Crystal	Space group	Case	Functional	Remark	Formation energy [eV]
Au8Ag3In2	Cmmm, no. 65	neutral H interstitial, 26-atom cell, from the pure elements	BEEF-vdW	doubtful: it includes the strain energy of another functional's geometry	1.00
MgCu2GeSe4	I-42m, no. 121	neutral vacant Cu site, 32-atom cell, from the pure elements	DFT (PBEsol)	-	0.47
ordered Ge0.1875Si0.8125	Pmm2, no. 25	neutral Li interstitial, 32-atom cell, Ge-rich	MACE-MPA-0 (machine-learned potential)	-	0.11
Y2HfN3	I4/mmm, no. 139	neutral Hf-on-Y antisite, 30-atom cell, from the pure elements	DFT (r2SCAN)	-	0.15
LiAgAl2S4	I-42m, no. 121	neutral Al-on-Ag antisite, 40-atom cell, from the pure elements	MACE-MPA-0 (machine-learned potential)	-	0.55
La2Ni2Sn	P4/mbm	neutral Ni vacancy, 30-atom cell, from the pure elements	DFT (PBEsol)	-	0.40
copper cobaltite spinel	-	neutral vacant O site, 28-atom cell, from the pure elements	hybrid DFT (HSE06)	doubtful: it includes the strain energy of another functional's geometry	3.79
MgYSn2	P4/mmm, no. 123	neutral Sn-on-Y antisite, 32-atom cell, from the pure elements	r2SCAN+SOC	-	2.86